DFT results

According to GGA-PBEsol, RbTaF6 (Fm-3m) (+2% uniaxial strain along [001]) (remark: without LO-TO splitting) has a maximum zone-center phonon frequency (no LO-TO splitting) of 678 cm^-1.

At the HISS level, B2 CoAl (Pm-3m) (+2.4% shear strain between [110] and [001]) shows a near-Fermi-level density of states (DOS, window half-width ≈ 0.2 eV) of 0.178 states/eV per atom, an average Fermi velocity of 3.667 10⁵ m/s, an elastic strain energy of 3.639 meV per atom and a tangential stress of 4.434 GPa.

According to HSE12s, ZrGaInAl (Pmmm) has a computed band-gap energy of 0.00 eV.

At the HSE level, trigonal RbK5P2 (No. 156) (-1.5% (0001) biaxial strain) shows a volume per atom of 35.3 Å³ per atom.

At the r²SCAN level, tetragonal Ga2Al3N5 (No. 139) (pressure: 8 GPa) shows a change in cell volume of -2.803 %.

According to GGA-PBEsol, cubic Na4HF3 (No. 221) has a volume per atom of 12.6 Å³ per atom.

According to r²SCAN, orthorhombic BaSr (No. 65) has a lowest zone-center optical phonon frequency (negative if imaginary) of 34.95 cm^-1, a λ_ep of 0.217 and an electron mean free path λ (300 K) of 14.14 nm.

At the r²SCAN level, orthorhombic CaSnO3 (No. 63) (-2% axial strain in the [100] direction) shows a length of lattice vector a of 3.062 Å, a cell parameter along the b axis of 10.40 Å, a unit-cell parameter c of 7.545 Å, a ρ of 5.715 g/cm³, an average nearest-neighbour interatomic distance of 2.119 Å and a shortest Sn–neighbor distance in the first coordination shell of 2.053 Å. In the lab, unstrained CaSnO3 (perovskite type, Pnma) shows a density of 5.572 g/cm³ (X-ray cell volume).

At the GGA-PBEsol level, trigonal Mg2STe (No. 156) (-1% axial strain in the [0001] direction) (remark: without LO-TO splitting) shows a maximum zone-center phonon frequency (no LO-TO splitting) of 363 cm^-1.

At the vdW-DF3-opt2 level, BCl3 (P63/m) (at 3 GPa) shows a lowest zone-center optical phonon frequency (negative if imaginary) of 70.96 cm^-1.

At the rev-vdW-DF2 level, orthorhombic CaNiAg (No. 74) shows a computed band-gap energy of 0.00 eV.

At the HSE level, tetragonal ZrAg5Sb (No. 123) (remark: without LO-TO splitting) shows a maximum zone-center phonon frequency (no LO-TO splitting) of 168 cm^-1.

According to r²SCAN, rhombohedral Al4PAsSb2 (No. 160) has a volume per atom of 25.4 Å³ per atom.

According to r²SCAN, tetragonal ZnAlBO4 (No. 82) (+1.6% biaxial (001) strain at constant perpendicular cell length) (remark: without LO-TO splitting) has a maximum zone-center phonon frequency (no LO-TO splitting) of 911 cm^-1.

At the r²SCAN level, cubic Ba4Zr3PbO12 (No. 229) (+0.8% axial strain in the [111] direction) (remark: without LO-TO splitting) shows a maximum zone-center phonon frequency (no LO-TO splitting) of 756 cm^-1.

At the GGA-PBEsol level, NaLi2KI4 (I-42m) shows a lowest zone-center optical phonon frequency (negative if imaginary) of 32.08 cm^-1, a mean high-frequency relative permittivity of 2.834, a n_∞ (orientational average) of 1.683 and a birefringence n_∥ − n_⊥ relative to the optic axis of -0.017.

According to r2SCAN+D4, tetragonal Be2Zn3S4Se (No. 119) has a formation enthalpy of -1.06 eV atom⁻¹.

At the LDA level, rhombohedral CsWBr6 (No. 166) (+3% (0001) biaxial strain) shows a volume per atom of 30.2 Å³ per atom.

According to HSE, tetragonal IrCo2AlGa2 (No. 107) has a near-Fermi-level density of states (DOS, window half-width ≈ 0.4 eV) of 0.288 states/eV per atom, a degree of spin polarisation around E_F of -30.80 % and a highest spin moment of any atom of 1.340 μB.

At the GGA-PBEsol level, tetragonal LiLa2AuO2Te2 (No. 115) shows a formation enthalpy of -2.10 eV atom⁻¹.

At the HSE level, tetragonal InRu2Al3 (No. 123) (remark: without LO-TO splitting) shows a maximum zone-center phonon frequency (no LO-TO splitting) of 459 cm^-1.

At the LDA level, PbGeTe4 (I422) (-0.5% biaxial strain in the (001) plane) shows a lowest zone-center optical phonon frequency (negative if imaginary) of -88.89 cm^-1.

At the r²SCAN level, rhombohedral TiInSeS (No. 160) shows an in-plane ρλ product of 13.37 10⁻¹⁶ Ω m² and a (ρλ)_c of 81.59 10⁻¹⁶ Ω m².

According to MEAM (force field), tetragonal Mn3FeNi2 (No. 123) (remark: doubtful: it relaxed to a cell whose proportions differ from the given one's by over 8%) has a lowest zone-center optical phonon frequency (negative if imaginary) of 131.8 cm^-1.